{"formula": "C vacancy near the interface of SiO2 on 4H-SiC(1-100)", "case": "in 4H-SiC, d = 5.6 Å from interface 1, site CN = 4 (Si)", "xc": "HSE06 hybrid DFT", "remark": "one site in one model; not converged with the cell's size; an unsure charge correction; this method missed its lab check", "Franck–Condon level for -3 → -4 above the valence band top of 4H-SiC [eV]": 3.12, "lattice relaxation energy following the vertical -3 → -4 transition [eV]": 0.49, "Franck–Condon level for -4 → -3 above the valence band top of 4H-SiC [eV]": 2.17, "lattice relaxation energy following the vertical -4 → -3 transition [eV]": 0.46, "mass-weighted structural difference between the equilibrium geometries in charge states -3 and -4 [amu^½ Å]": 1.2}
{"formula": "near-interface hydrogen interstitial in Al2O3/4H-SiC(0001)", "case": "5.2 Å into the 4H-SiC from interface 1, the Si face, (0001), of 4H-SiC against Al2O3, bonded to 1 C + 1 Si at charge +1, bonded to 4 Si at charge -1", "xc": "HSE06 hybrid DFT", "remark": "one site in one model; a metastable level; this method missed its lab check; includes rebonding", "Franck–Condon level for 0 → +1 above the valence band top of 4H-SiC [eV]": -0.20, "lattice relaxation energy following the vertical 0 → +1 transition [eV]": 2.68, "mass-weighted structural difference between the equilibrium geometries in charge states +1 and 0 [amu^½ Å]": 2.4}